Computed values

Formula & Symmetry & Theory & Remark & Energy of formation [eV per atom] & experiment \\
\hline
SrCaP$_{4}$ & C2 & PET-MAD-S 1.6 (machine-learned potential) & - & -0.78 & - \\
PrNiSi & P4/nmm & PET-OMat-S (machine-learned potential) & - & -0.69 & - \\
CuAlF$_{6}$ & P$\bar{3}$ & PBEsol & doubtful & -2.45 & - \\
divanadium nitride & P4$_{2}$/mnm & HSE06 & doubtful: it includes the strain energy of another functional's geometry & -0.96 & V2N (P-31m): formation enthalpy = -264.5 kJ/mol, or -0.9138 eV/atom (298 K) \\
Li$_{3}$Au$_{8}$ & C2/m & r2SCAN & - & -0.38 & - \\
HfPtSe$_{4}$ & C2/m & GAM & doubtful: it includes the strain energy of another functional's geometry & -0.40 & - \\
CuCoS$_{2}$ & P6$_{3}$/mmc & MACE-MPA-0 (machine-learned potential) & - & -0.29 & - \\
Be$_{2}$Zn$_{5}$S$_{4}$Se$_{3}$ & R3m & HSE06 & - & -0.90 & - \\